Formula & Space group & System & Theory & Remark & Result \\
\hline
zinc-blende CdTe & F-43m & Ag on Cd's site next to a vacancy of Cd & DFT-HSE06 & Ag_Cd–v_Cd can rearrange into a lower defect; shallow levels aren't counted & highest stable charge state 0 e \\
ZrCoP & Pnma, No. 62 & (100) slab, outermost layer Zr, subsurface Co & DFT-r2SCAN & - & outward displacement of the outermost Zr atoms relative to the slab centre -0.21 Å \\
Cu$_{2}$GaAlSe$_{2}$S$_{2}$ & C2, No. 5 & missing S atom ($\mathrm{V_{S}}$), at the chemical potential limit most favorable to the defect & r2SCAN with HSE06 band edges & - & formation energy at the VBM for charge state +2 1.27 eV; formation energy at the VBM for charge state +1 2.59 eV; formation energy at the VBM for charge state 0 1.97 eV; formation energy at the VBM for charge state -1 3.51 eV; formation energy at the VBM for charge state -2 5.39 eV; formation energy at the VBM for charge state -3 7.84 eV \\
sillimanite (Al2SiO5) & Pnma & Ti on Al's site, site 4c at 0.15 0.25 0.36 & DFT-HSE06 & - & (+/0) charge transition level above the VBM 4.03 eV; (+/0) charge transition level below the CBM 3.05 eV \\